Calculated properties

formula  space group  case  observed  functional  remark  computed electronic band gap [eV]
SnAg4Se4  No. 63  -  -  HSE06 hybrid DFT  -  0.1
UBa2O5  No. 15  -  -  r2SCAN meta-GGA  -  2.4
RhAl8Ca3O16  No. 8  -  -  HSE06 hybrid DFT  -  3.4
C6Te2F12  P21/c  -  -  DD-RSH-CAM with spin-orbit coupling  -  5.0
Hg2Cd2ZnSe5  C2  -  -  HSE06 hybrid DFT  -  0.9
GaSm3S6  No. 36  -  -  r2SCAN meta-GGA  4f levels left out  2.4
chalcostibite CuSbS2  -  -  band gap 1.5 eV (approximate)  HSE06 hybrid DFT  -  1.6
TaYGe  No. 129  -  -  GGA-PBEsol  -  0.0
wurtsalt ZrZnN2  No. 156  -  -  evGW0  -  3.3
CuDyBaTe3  No. 63  -  -  r2SCAN meta-GGA  4f levels left out  0.8
ZrSiO3  No. 148  -  -  r²SCAN+U+rVV10  -  1.6
Mo11FeSi24  C2  -  -  r2SCAN meta-GGA  -  0.2
GaGeO3  No. 162  start: r²SCAN  -  GW (G₀W₀@r²SCAN)  -  4.8
GaSi3C3N  No. 6  -  -  r²SCANh  -  3.7
Zr2HfSe6  No. 164  -  -  G0W0 with spin-orbit coupling  -  1.1
MnBa2B6O12  No. 148  -  -  HSE06 hybrid DFT  -  5.1